Simulation summary

When Pt_Rh (site 2 of 4) in Ca3Rh8In in R3m, No. 160 (substitution level 1/32) is calculated with AM05, the density of states within about 0.4 eV of the Fermi energy is 1.062 states/eV per atom.
We ran DFT-PBEsol on a (010) film of Au4CuGa (about 11 Å thick ({001} on the underlying tetragonal axes), with Pd for the outermost Au) (remark: doubtful) and found that its density of states within about 0.2 eV of the Fermi energy is 0.509 states/eV per atom.
When ErV2Ga4 in I4/mmm, No. 139 is calculated with vdW-DF2, the density of states within about 0.2 eV of the Fermi energy is 1.211 states/eV per atom, the spin polarization near E_F is -50.85 % and the maximum spin magnetic moment on a single atom is 2.582 Bohr magnetons.
When a neutral Ga interstitial in Ga3AlAs4 in P21 (64-atom cell) is calculated with DFT-HSE06, the calculated widest gap in the density of states around E_F is 0.420 eV and the calculated occupied-unoccupied gap is 0.000 eV. Experiment gives Ga0.75Al0.25As (alloy, F-43m) a band gap of 1.81 eV (film, 300 K, direct, reflectivity).
We ran HSE12 on a sheet of ordered Sn0.6Ge0.4Se2 in C2/m, No. 12 (2-layer slab) and found that its ionization potential is 6.49 eV.
We ran DFT-HSE06 on ordered CdS0.4Se0.4Te0.2 in Cm, No. 8 and found that its average volume per atom is 28.6 Å^3/atom.
We ran r²SCAN+rVV10 on a sheet of SrGe2P2 in R-3m, No. 166 (2-layer slab) and found that its ionization potential is 4.08 eV.
We ran DFT-PBEsol on Sb_W in BaWO4 in C2/c, No. 15 (substitution level 1/4) (remark: doubtful: it relaxed to a cell whose proportions differ from the given one's by over 8%) and found that its substitution energy E_sub is 6.28 eV.
When VMnCoSi in F-43m, No. 216 is calculated with LDA+SOC, the total magnetic moment per atom is 0.20 μB/atom.
We ran BEEF-vdW on neutral Rh_Pd in RhPdO2 in R-3m, No. 166 (28-atom supercell, referenced to the pure elements) (remark: doubtful: it includes the strain energy of another functional's geometry) and found that its E_f is 0.37 eV.
We ran r²SCAN+SOC on Mg3Pd2In(110) surface in P4/mmm, No. 123 (6.6 Å thick film) and found that its work function Φ is 3.99 eV.
When neutral O_i in ordered AgSn1.5Ge0.5Te3 in P-1, No. 2 (supercell of 36 atoms) is calculated with DFT-HSE06, the density of states within about 0.4 eV of the Fermi energy is 0.287 states/eV per atom.
When a sheet of AlCl3 in R-3, No. 148 (1-layer slab) is calculated with HSE06+D3, the CBM depth below vacuum is 1.76 eV.
We ran BEEF-vdW on ordered In0.5Ga0.5BAs2(010) surface in P1, No. 1 (7.4 Å thick film) and found that its ionization potential is 5.23 eV.
We ran PET-MAD-S 1.6 (machine-learned potential) on In3PAs2(100) surface in Imm2, No. 44 (6.4 Å thick film) and found that its E_surf is 0.67 J m⁻².
When MgTiPd14 in P4/mmm, No. 123 is calculated with SCAN+rVV10, the density of states within about 0.4 eV of the Fermi energy is 1.008 states/eV per atom.
We ran DFT-PBEsol on the (100) surface of Cs2Te3 in Immm (4.4 Å film) and found that its CBM depth below vacuum is 2.59 eV.
When Cd_Al (next to 6 Al, 4 Pt and 4 Rh) in RhPtNiAl3 in P4mm, No. 99 (substitution level 1/12) is calculated with r²SCAN+rVV10, the density of states within about 0.4 eV of the Fermi energy is 0.357 states/eV per atom.
We ran DFT-r2SCAN on Au4Ag3(110) surface in Immm, No. 71 (11.7 Å thick film) and found that its E_surf is 0.91 J m⁻².
We ran DFT-HSE06 on the (001) surface of NdTeCl in P4/nmm (8.0 Å film) and found that its total magnetic moment per atom is 1.00 μB/atom.
When Ga substituting for Ru in NbRu2Al in Fm-3m (1 in 16) is calculated with DFT-r2SCAN, the substitution energy E_sub is 2.17 eV.
When P_As in Cu3AsS2Se2 in Fmm2, No. 42 (substitution level 1/4) is calculated with DFT (LDA), the density of states within about 0.4 eV of the Fermi energy is 0.287 states/eV per atom.
When the (110) surface of Sr3YZn4 in P4/mmm (10.6 Å film) is calculated with DFT-HSE06, the calculated band gap is 0.00 eV.
When Pb3CdS2Se2(10-10) surface in R-3m, No. 166 (6.0 Å thick film) is calculated with DFT-r2SCAN, the ionization potential is 4.95 eV.
We ran DFT-HSE06 on the (010) surface of SrFeN2 in P21/c (15.3 Å film) and found that its density of states within about 0.2 eV of the Fermi energy is 0.144 states/eV per atom.
We ran DFT-r2SCAN on a neutral P vacancy (site 1 of 2) in InGaPAs in P2 (24-atom cell, from the pure elements) and found that its E_f is 2.74 eV.
We ran r²SCAN+D4 on CuZn2P2O8 in P-1, No. 2 and found that its maximum spin magnetic moment on a single atom is 0.703 Bohr magnetons.
When CdSn5Se6 in C2/m, No. 12 is calculated with DFT-PBEsol, the G_H is 24.62 GPa, the Young's modulus (Voigt–Reuss–Hill average) is 64.42 GPa, the Poisson's ratio (Voigt–Reuss–Hill average) is 0.308, the longitudinal wave speed c_L in a polycrystal is 3.743 km/s, the aggregate shear-wave velocity V_S is 1.971 km/s and the θ_D^el is 222.2 K.
When the (11-20) surface of Y4N3 in R-3m (3.5 Å film) is calculated with DFT-HSE06 (remark: doubtful: it includes the strain energy of another functional's geometry), the E_surf is 1.11 J m⁻².
When AlSiP3(100) surface in Pnma, No. 62 (11.7 Å thick film) is calculated with SCAN (remark: doubtful: it includes the strain energy of another functional's geometry), the E_surf is 0.94 J m⁻².
When Y2RhAl4Ge2(100) surface in I4/mmm, No. 139 (6.2 Å thick film) is calculated with N12 (remark: doubtful: it includes the strain energy of another functional's geometry), the E_surf is 1.52 J m⁻².
When the (101) surface of V3Mo2Rh in P4/mmm (11.5 Å film) is calculated with DFT-HSE06 (remark: doubtful: it includes the strain energy of another functional's geometry), the E_surf is 3.01 J m⁻².